First-principles data

formula	system	method	remark	stable charge across the gap of GaN [e]
interstitial H near the interface of Si3N4 on GaN(1-100)	0.8 Å into the amorphous Si3N4 from interface 2, bonded to 1 N at charge +1, bonded to 1 Ga + 1 Si at charge -1	DFT-r2SCAN	one site in one model; shallow levels aren't counted	1